When a C atom (in C8H23N2Si; bonded to 2 H, N and C; C-N 1.46 Å, C-C 1.52 Å; one of 2 alike) of reacted SiH2(NEt2)2 (turned into C8H23N2Si (with H from the slab, on Ru)) on Ru(0001), with a full layer of H in fcc hollows (coverage 0.63 per nm²) is calculated with PBEsol ΔSCF on r²SCAN+rVV10 geometries (remark: its lab check passed, but had no case like this; other products may be lower; the hole is probably overscreened in this small cell), the BE(C 1s) relative to the Fermi edge with single-line experimental calibration is 285.91 eV.